| Formula | Case | Functional | Remark | Result |
|---|---|---|---|---|
| Ti substituting for Hf at the 180° domain wall on (010) in ferroelectric orthorhombic (Pca2_1) Hf0.5Zr0.5O2 | with the tetragonal pattern kept and the polar layers in register, cations ordered in planes that alternate along c, charge 0, defect at (0, 0, 0) of the non-polar parent's cell, one defect per 53 Å² of wall, wall moving with oxygen staying in its cation tetrahedron | LDA on r2SCAN+rVV10 geometries | not checked against measurements; may be far too low, as this method favours a form midway through the step | activation energy for the domain wall to step through the defect (easier direction) 0.099 eV; harder-direction activation barrier for a domain-wall step across the defect 0.101 eV; domain-wall motion barrier without the defect, for the same wall area 0.080 eV |
| a vacancy of O at the 180° domain wall on (010) in polar orthorhombic (Pca21) HfO2 | with the tetragonal pattern reversed and the polar layers in register, which is locally Pbca, at -2% biaxial strain across the polar axis, charge 0, defect at (0.25, 0.75, 0.25) of the non-polar parent's cell, 3-fold O site, one defect per 52 Å² of wall, wall moving with oxygen crossing the cation plane | LDA on r2SCAN+rVV10 geometries | not checked against measurements | activation energy for the domain wall to step through the defect (easier direction) 0.636 eV; harder-direction activation barrier for a domain-wall step across the defect 0.718 eV; highest overall energy barrier for domain-wall motion past the defect in the easier direction 0.842 eV; highest overall energy barrier for domain-wall motion past the defect in the harder direction 0.861 eV; domain-wall motion barrier without the defect, for the same wall area 0.775 eV |
| Sr on the Hf sublattice paired with a missing O atom at the 180° ferroelectric domain wall on (010) in polar orthorhombic (Pca2₁) HfO2 | with the tetragonal pattern kept and the polar layers in register, charge 0, defect at (0, 0, 0) and (0.25, -0.25, 0.25) of the non-polar parent's cell, 3-fold O site, one defect per 53 Å² of wall, wall moving with oxygen staying in its cation tetrahedron | LDA on r2SCAN+rVV10 geometries | not checked against measurements; the defect partly reverses its neighbours; the defect changes its form as the wall passes; a layer can be half reversed, so the wall's places are only nominal; an upper bound; may be far too low, as this method favours a form midway through the step | activation energy for the domain wall to step through the defect (easier direction) 0.060 eV; harder-direction activation barrier for a domain-wall step across the defect 1.762 eV |